1. Ta3C2P [P63/mmc]: r2SCAN mass density 13.18 g/cm3, mean NN distance 2.282 angstrom, unit cell dimension a 3.200 angstrom, c 16.99 angstrom, first-shell ⟨d⟩ at the Ta site 2.236 angstrom
2. trigonal NaAuCdS2 [P3m1, no. 156]: r2SCAN mass density 5.898 g/cm3, mean NN distance 2.607 angstrom, unit cell dimension a 4.185 angstrom, c 7.359 angstrom, ⟨d⟩ from the Au site to its 3 NNs 2.416 angstrom
3. monoclinic Gd3CuAg2O6 [C2/m, no. 12]: PBEsol mass density 7.120 g/cm3, mean NN distance 2.030 angstrom, unit cell dimension a 6.199 angstrom, b 10.71 angstrom, c 6.294 angstrom, lattice angle β of the conventional cell 109.0 degrees
4. BN [F-43m], +2.4% uniaxial strain along [001]: HSE06 mass density 3.489 g/cm3, mean NN distance 1.566 angstrom, shortest N nearest-neighbour distance 1.566 angstrom, first-shell N bond distance (max.) 1.566 angstrom, average transverse strain -0.398 %; vs observed: unstrained BN (cubic (zincblende), F-43m): density = 3.5 g/cm³ (X-ray lattice constant)
5. orthorhombic PdCd [Pnma, no. 62]: PBEsol mass density 10.97 g/cm3, mean NN distance 2.804 angstrom, unit cell dimension a 5.063 angstrom, b 4.646 angstrom, c 5.634 angstrom, ⟨d⟩ from the Cd site to its 6 NNs 2.826 angstrom
6. monoclinic Cd3Hg3Se2S4 [Cm, no. 8]: r2SCAN mass density 6.316 g/cm3, mean NN distance 2.568 angstrom, unit cell dimension a 15.62 angstrom, b 4.244 angstrom, c 10.08 angstrom, lattice angle β of the conventional cell 105.4 degrees
7. monoclinic Sn2PbSiO8 [C2/m, no. 12]: r2SCAN mass density 7.378 g/cm3, mean NN distance 1.906 angstrom, unit cell dimension a 9.106 angstrom, b 6.270 angstrom, c 4.736 angstrom, lattice angle β of the conventional cell 90.47 degrees
8. fluorite-type PtGa2 [Fm-3m, no. 225], -1% uniaxial strain along [001]: r2SCAN mass density 10.65 g/cm3, mean NN distance 2.568 angstrom, shortest Pt nearest-neighbour distance 2.568 angstrom, first-shell Pt bond distance (max.) 2.568 angstrom, average transverse strain 0.444 %
9. orthorhombic InAl5Sb6 [C222, no. 21]: r2SCAN mass density 4.462 g/cm3, mean NN distance 2.690 angstrom, unit cell dimension a 6.242 angstrom, b 18.73 angstrom, c 6.242 angstrom, ⟨d⟩ from the Sb site to its 4 NNs 2.704 angstrom
10. cubic SrLaAgAl [F-43m, no. 216]: r2SCAN mass density 5.167 g/cm3, mean NN distance 3.354 angstrom, unit cell dimension a 7.745 angstrom, ⟨d⟩ from the Al site to its 8 NNs 3.354 angstrom
11. trigonal InB2AsSb2 [P3m1, no. 156]: r2SCAN mass density 5.830 g/cm3, mean NN distance 2.273 angstrom, unit cell dimension a 3.448 angstrom, c 12.59 angstrom, ⟨d⟩ from the B site to its 4 NNs 2.175 angstrom
12. orthorhombic ordered In0.25Ga0.75N [Pmm2, no. 25]: r2SCAN mass density 6.398 g/cm3, mean NN distance 1.972 angstrom, unit cell dimension a 3.256 angstrom, b 6.553 angstrom, c 4.622 angstrom, ⟨d⟩ from the N site to its 4 NNs 2.004 angstrom
13. MgCdSn2P4 [I-4]: r2SCAN mass density 4.099 g/cm3, mean NN distance 2.530 angstrom, unit cell dimension a 5.915 angstrom, c 11.54 angstrom, ⟨d⟩ from the Sn site to its 4 NNs 2.520 angstrom
14. LuZn2SbSO5 [P1]: r2SCAN mass density 6.882 g/cm3, mean NN distance 2.027 angstrom, unit cell dimension a 5.341 angstrom, b 5.520 angstrom, c 5.690 angstrom, ⟨d⟩ from the Lu site to its 5 NNs 2.229 angstrom
15. trigonal MgSn2Se2Te [P3m1, no. 156]: r2SCAN mass density 5.564 g/cm3, mean NN distance 2.917 angstrom, unit cell dimension a 4.235 angstrom, c 10.52 angstrom, ⟨d⟩ from the Mg site to its 6 NNs 2.919 angstrom
16. cubic ordered Cd0.25Zn0.75O [P-43m, no. 215]: r2SCAN mass density 6.041 g/cm3, mean NN distance 2.006 angstrom, unit cell dimension a 4.679 angstrom, ⟨d⟩ from the Cd site to its 4 NNs 2.167 angstrom